## clean TiN(100), N atom (in C9H24N3Zr; bonded to 2 C and Zr) of the adsorbed product of the step Zr(NEtMe)4 → Zr(NEtMe)3* + NEtMe*, surface concentration Γ = 0.86 nm⁻²
r²SCAN+rVV10 results
remark: the product may have lower forms
N-C bond distance: 1.45 Å
N-Zr bond distance: 2.06 Å
vertical distance above the highest heavy atom of the adsorbate-free surface: 3.5 Å

## clean Al(111), N atom (bonded to 2 C and Ti; one of 2 alike) of intact adsorbed Ti(NMe2)4, surface concentration Γ = 0.91 nm⁻²
r²SCAN+rVV10 results
remark: partly dissociated, with a bond stretched by over 18%
N-C bond distance: 1.45 Å
N-Ti bond distance: 1.91 Å
vertical distance above the highest heavy atom of the adsorbate-free surface: 4.0 Å

## bare Mo(110), N atom (bonded to 2 C and Zr) of intact adsorbed Zr(NEtMe)4, coverage 0.65 per nm²
r²SCAN+rVV10 results
N-C bond distance: 1.45 Å
N-Zr bond distance: 2.11 Å
vertical distance above the highest heavy atom of the adsorbate-free surface: 4.8 Å

## β-Si3N4(0001) with 6.0 NH2 and 6.0 NH per nm², N atom (in a molecule with no bond to the surface; bonded to 2 C and Zr; accepting an H bond from N; one of 4 alike) of intact adsorbed Zr(NMe2)4, coverage 0.67 per nm²
r²SCAN+rVV10 results
N-C bond distance: 1.45 Å
N-Zr bond distance: 2.06 Å
accepted H-bond length (H···acceptor, N donor): 2.33 Å
vertical distance above the highest heavy atom of the adsorbate-free surface: 3.0 Å